Computed values

compound  symmetry  case  functional  remark  result
amorphous In-Ga-Zn-O (In:Ga:Zn = 2:3:1)  -  O atom (bonded to 2 In, 1 Ga and 1 Zn; to 2 In and 2 Ga without the defect; 1.54 Å from the defect) at an O vacancy (charge +2; the missing O was bonded to 2 In and 2 Zn; nearest metals In at 1.8 Å, Zn at 2.0 Å, Zn at 2.3 Å, In at 3.0 Å and Ga at 3.3 Å)  HSE06 on r2SCAN geometries  such values missed their lab check; a learned potential made the glass  quadrupole coupling C_Q of ¹⁷O 1.51 MHz
monoclinic arsenic triselenide  P21/c  iridium atom occupying an arsenic lattice site, occupying the 4e lattice site, which has 3 selenium nearest neighbours at 2.43 Å on average, grown to best favour this defect, with iridium and arsenic chemical potentials of -1.54 eV and -0.34 eV measured from their elemental values  r2SCAN+rVV10 with HSE06 band edges  a lower state may be missing; an unsure finite-size correction; not checked against measurements  formation energy with Fermi level at valence band top (charge +4) 2.92 eV
ScAl  Pm-3m  free-standing 1.52 nm diameter [100] nanowire, 32 atoms per unit cell, composition Al16Sc16, T = 300 K, transport along the wire axis  DFT-r2SCAN  not checked against measurements; magnetic here, unlike the bulk, perhaps spuriously  ballistic conductance 8.12 G₀; ballistic conductance per cross-sectional area 0.346 ×10¹⁵ S/m²; ratio to the bulk's ballistic conductance per area 0.911; ratio to the bulk's conductivity (at the same constant relaxation time) 0.642; share of the ballistic conductance in the majority spin channel 52 %
substitutional Sn on a top-layer Si site of the Si/Ti-terminated C54 TiSi2(131) surface  -  a < b < c setting  RPBE on rescaled rev-vdW-DF2 geometries  the same calculation in rev-vdW-DF2 missed its lab check on pure metals  substitution energy (Sn taken from solid α-Sn, Si returned to solid Si) -0.02 eV; segregation energy (from the like site 4.6 Å deep, negative if this site is favored) -1.45 eV